Compound & Functional & Remark & Transition-state energy relative to the separately adsorbed reactants [eV] \\
\hline
reaction RhCp(CO)2* + O* → Rh(cyclo[CCHCHCHCH])(CO)2* + OH* on Rh(211) & optB88-vdW//rev-vdW-DF2 & the same calculation in rev-vdW-DF2 missed its lab check; a bond is so stretched that an adsorbate may be little more than its pieces; the barrier may be far too high, as the path may not begin at the reactant's lowest pose & 1.61 \\
elementary step cyclo[C(C(CH)(CH$_3$))CHCHC(CH$_2$)CHCH]* + O* -> cyclo[C(C(C)(CH$_3$))CHCHC(CH$_2$)CHCH]* + OH* on the Ru(10$\bar{1}$1) surface & RPBE//rev-vdW-DF2 & - & 1.54 \\